Compound & Symmetry & Case & Theory & Remark & Surface energy [J/m²] \\
\hline
IrMgSrO$_6$(11-20) & P312, trigonal & 10.4 Å film & HSE06 & doubtful: it includes the strain energy of another functional's geometry & -0.22 \\
MoW$_5$(101) & P4/mmm, tetragonal & 12.0 Å film & PBEsol & - & 4.01 \\
Ga$_2$Nb$_2$Ti(101) & P4/mbm, tetragonal & 12.4 Å film & HSE06 & doubtful: it includes the strain energy of another functional's geometry & 2.40 \\
SnNbTa(100) & I4mm, tetragonal & 12.3 Å film & r2SCAN & - & 2.22 \\
IrPt3Sb8 & R-3 & (0001) surface, 7.5 Å film & vdW-DF2 & doubtful: it includes the strain energy of another functional's geometry & 0.78 \\
Hf$_4$C$_3$(11-20) & R-3m, rhombohedral & 8.2 Å film & MS-B86bl & doubtful: it includes the strain energy of another functional's geometry & 2.98 \\
CaLi$_2$Br$_4$(110) & C2/m, monoclinic & 12.1 Å film & r2SCAN+D3(BJ) & - & 0.34 \\
Zn$_4$FeSc$_5$(110) & P4/mmm, tetragonal & 4.6 Å film & HSE06 & doubtful: it includes the strain energy of another functional's geometry & 1.53 \\